r2SCAN meta-GGA run on elemental silicon (Si) (Fd3̄m, cubic), substitutional Tl on the Si site at the interstitial-type Frank partial dislocation, Burgers vector 1/3⟨111⟩, line along ⟨110⟩, fault plane (111), core structure: 5/7 ring, with every atom fourfold, one defect per 15.4 Å of line finished: Tl nearest-neighbour distance at the dislocation core (q = +1) = 2.58 Å, Loewdin partial charge of the thallium atom at the dislocation core, for overall defect charge +1 = 0.07 e, distance of the lowest-energy site from the dislocation core centre, charge state +1 = 2.5 Å, ΔV/V (Voronoi) of its most favorable site in the clean core (q = +1) = 5.0 %